DFT results

| compound | space group | system | theory | remark | result |
|---|---|---|---|---|---|
| α-cristobalite SiO2(101) with 4.9 single silanols per nm² | - | band of the rock of CH3 bonded to C (the highest in wavenumber of 5 such; one mode per cell) at the reacting site after the step O-HfCl3* + tBuOH → O-HfCl2(OtBu)* + HCl (earlier: HfCl4 binds at O-H and loses Cl as HCl), 1.6 nm² cell | DFT-PBEsol | such values missed their lab check in r2SCAN+rVV10; the product may have lower forms | harmonic frequency ω 1145 cm-1 |
| bare monoclinic HfO2(-111) | - | band of the Mo-Cl stretch of Cl bonded to Mo (one mode per cell) at the reacting site after the step MoCl5 → MoCl4* + Cl*, 1.3 nm² cell | r2SCAN+rVV10 | such values missed their lab check in r2SCAN+rVV10; the product may have lower forms | harmonic frequency ω 423 cm-1 |
| InP | - | antisite P on the In sublattice, charge 0, C3v symmetry, local vibrational mode: the 2nd highest of 6, mostly of atoms other than the defect's P, 2-fold degenerate, in a phonon gap | HSE06 at r2SCAN's lattice | its lab check passed, but had no case like this | ω_harm (64-site cell, 1 k-point) 282 cm-1 |
| otherwise H-covered Si(110) | - | band of the symmetric Sn-Cl stretch of Cl bonded to Sn (mixed with the motion of the slab's own bonds; 2 modes per cell) at the reacting site after the step SnCl4(g) → SnCl3* + Cl* (at two bonded surface atoms (bare Si and bare Si)), 1.3 nm² cell | DFT-PBEsol | the product may have lower forms; less sure, as it couples to atoms that were held | intensity-weighted centroid of the harmonic frequencies 343 cm-1 |
| ZnO | - | pair made of a substitutional N impurity at the O site and a substitutional S impurity at the O site, charge -1, C1 symmetry, local vibrational mode: the highest of 4 | PBEsol at r2SCAN's lattice | its lab check passed, but had no case like this | harmonic frequency ω 651 cm-1 |
| wurtzite GaN | P63mc | Mg on Ga's site next to Si on Ga's site, charge 0, C1 symmetry, local vibrational mode: the 9th highest of 9, in a phonon gap | DFT-r2SCAN | its lab check passed, but had no case like this | harmonic frequency ω 396 cm-1; harmonic vibrational frequency with silicon-30 substituted for the defect's silicon-28 atom 390 cm-1; mode wavenumber in the harmonic approximation (one N 1.79 Å from the defect's Si labelled as ¹⁵N rather than ¹⁴N) 394 cm-1 |
| β-Si3N4(0001) with 6.0 NH2 and 6.0 NH per nm² | - | band of the N-C stretch of CH2 bonded to C and N (mixed with the rock of CH3 bonded to C; C-C stretch of CH3 bonded to C; one mode per cell) at the reacting site after the step N-Hf(NH2)(NEtMe)2* + NH3 → N-Hf(NH2)2(NEtMe)* + HNEtMe (earlier: Hf(NEtMe)4 binds at N-H and loses NEtMe as HNEtMe, then NH3 replaces the grafted group's NEtMe with NH2, releasing HNEtMe), 1.5 nm² cell | r2SCAN+rVV10 | such values missed their lab check in r2SCAN+rVV10; the product may have lower forms | harmonic frequency ω 899 cm-1; harmonic frequency with H replaced by D 730 cm-1 |
| Si0.5Ge0.5(100), with OH on each dimer's Si and H on its Ge, on alternate sides of the row | - | band of the Ge-H stretch of GeH bonded to Ge and two Si (one mode per cell) at the reacting site after the step O-H* + MoO2Cl2 → O-MoO2Cl* + HCl, 1.2 nm² cell | r2SCAN+rVV10 | one random arrangement of the alloy; the product may have lower forms | harmonic frequency ω 2100 cm-1; Morse-estimated fundamental ν_01 2022 cm-1; harmonic frequency with H replaced by D 1495 cm-1 |
| AlN | - | pair made of a substitutional Li impurity at the Al site and a substitutional Si impurity at the Al site, charge -1, C1 symmetry, local vibrational mode: the only one, mainly a stretch of N-Si | HSE06 at r2SCAN's lattice | may lie within the host's longitudinal optical band | harmonic frequency ω 937 cm-1 |
| OH/4H-SiC(0001) (1 ML, Si on-top sites) | - | band of the O-H stretch of weakly hydrogen-bonded OH bonded to Si (6 modes per cell) at the reacting site after the step O-H* + MoO2Cl2 → O-MoO2Cl* + HCl, 1.0 nm² per periodic cell | DFT-PBEsol | an idealized termination; the product may have lower forms | intensity-weighted centroid of the harmonic frequencies 3483 cm-1 |
| clean Si₀.₂₅Ge₀.₇₅(001)-(2×1) surface | - | band of the wag of SiH2 bonded to C and Si (mixed with the rock of CH3 bonded to Si; Si-C stretch of CH3 bonded to Si; one mode per cell) at the reacting site after the step SiH3CH3(g) → SiH2CH3* + H* (at the two atoms of one dimer (bare Si and bare Si)), 2.5 nm² per periodic cell | DFT-PBEsol | the product may have lower forms | harmonic frequency ω 636 cm-1 |
| hydroxylated hexagonal La2O3(0001), with 10.0 OH per nm² | - | band of the O-H stretch of weakly hydrogen-bonded OH bonded to three La (the higher in wavenumber of 2 such; one mode per cell) at the reacting site before the step O-HfCl3* + H2O → O-HfCl2(OH)* + HCl (earlier: HfCl4 binds at O-H and loses Cl as HCl), 1.2 nm² cell | r2SCAN+rVV10 | such values missed their lab check in r2SCAN+rVV10; one of several forms of this termination | harmonic frequency ω 3734 cm-1; harmonic frequency with H replaced by D 2718 cm-1 |
| Ge(100)-p(2×2) (clean, buckled dimers) | - | band of the antisymmetric N-C stretch of CH3 bonded to N (mixed with the rock of CH3 bonded to N; the higher in wavenumber of 2 such; 4 modes per cell) at the reacting site after the step Hf(NMe2)4 → Hf(NMe2)3* + NMe2*, 1.3 nm² per periodic cell | rev-vdW-DF2 | the product may have lower forms | intensity-weighted centroid of the harmonic frequencies 1145 cm-1 |
| bare Ru(0001) | - | gain peak (mostly the umbrella of CH3 bonded to N) in the infrared difference spectrum (after less before, reacting groups only, field normal to the surface, 20 cm-1 line width) of the step Ti(NMe2)4 → Ti(NMe2)3* + NMe2*, 1.0 nm² cell | r2SCAN+rVV10 | such values missed their lab check in r2SCAN+rVV10; the product may have lower forms | harmonic frequency ω 1436 cm-1 |
| pristine Ir(111) | - | band of the rock of CH3 bonded to Si (the 3rd highest in wavenumber of 3 such; one mode per cell) at the reacting site before the step Cl* + SiMe3* → SiMe3Cl (earlier: SiMe3Cl dissociates at its bond to Cl), 1.0 nm² per periodic cell | r2SCAN+rVV10 | such values missed their lab check in r2SCAN+rVV10 | harmonic frequency ω 658 cm-1; harmonic frequency with H replaced by D 494 cm-1 |
| OH-terminated amorphous InGaZnO₄ (6.9 OH nm⁻²) | - | band of the antisymmetric deformation of CH3 bonded to Si (4 modes per cell) at the reacting site before the step O-H* + O-SiMe2(NMe2)* → (O)2SiMe2* + HNMe2 (earlier: SiMe2(NMe2)2 binds at O-H and loses NMe2 as HNMe2), 1.2 nm² per periodic cell | DFT-PBEsol | such values missed their lab check in r2SCAN+rVV10; one small patch, and a learned potential made the glass | intensity-weighted centroid of the harmonic frequencies 1378 cm-1 |